crystal  case  theory  remark  ¹⁷O quadrupole coupling constant (C_Q) [MHz]
a-InGaZnO$_4$  O atom (bonded to 2 In and 2 Zn; 3.29 Å from the defect) at an O vacancy (charge +2; the missing O was bonded to 1 Ga and 2 Zn; nearest metals Zn at 2.0 Å, Zn at 2.0 Å, Ga at 2.6 Å, Ga at 2.9 Å and In at 3.7 Å)  HSE06 on r2SCAN geometries  such values missed their lab check; a learned potential made the glass; includes a lasting rearrangement of the glass  3.65